First-principles data

hexagonal SrAgBi in P$\bar{6}$m2; PET-OMat-S (machine-learned potential); formation energy -0.54 eV per atom
monoclinic GaNbO$_{4}$ in C2/m, (010) plane strained biaxially by +4.5%; PBEsol; lowest optical phonon at the zone centre (negative if imaginary) 101.8 cm⁻¹
tetragonal NaInGeO$_{4}$ in I$\bar{4}$; evGW0@r2SCAN; computed band gap 5.31 eV
tetragonal Ti$_{3}$Mn$_{2}$Fe in P4/mmm; PBEsol+DMFT; largest lasting moment of a d shell in the paramagnet 0.412 μB; largest instantaneous moment of a d shell 1.941 μB; mass enhancement of the quasiparticles 1.381
orthorhombic ordered Ge$_{0.5}$Si$_{0.5}$O$_{2}$ in Cmmm, (010) plane strained biaxially by +0.8%; r²SCAN; energy relative to the unstrained cell 2.474 meV/atom; mean in-plane stress, positive in tension 6.389 GPa
trigonal Mg$_{2}$HgSSe$_{2}$ in P3m1; N12; elastic Debye temperature 214.9 K
WPt8 in I4/mmm; PBEsol; formation energy -0.21 eV per atom
MoIr2Cu in P4/mmm; HSEsol; computed band gap 0.00 eV
tetragonal Al$_{4}$NAs$_{2}$Sb in I$\bar{4}$2m, at 0.5 GPa; HSE06; computed band gap 1.37 eV
rhombohedral TaW$_{4}$ in R$\bar{3}$m, (11$\bar{2}$0) plane strained biaxially by +1%; r2SCAN+SOC; volume 16.4 Å³ per atom
YGe3 in Cmcm, +2% uniaxial strain along [010]; r2SCAN+D3(BJ)-ATM; volume 20.6 Å³ per atom
tetragonal Zr$_{2}$TiSn in P4/mmm; PBEsol; density of states within about 0.2 eV of the Fermi level 1.195 states/eV per atom; mean Fermi velocity 2.574 10⁵ m/s; shear modulus (Hill average) 32.72 GPa; Young's modulus (Hill average) 89.28 GPa; elastic constant C11 112.6 GPa; elastic constant C12 100.7 GPa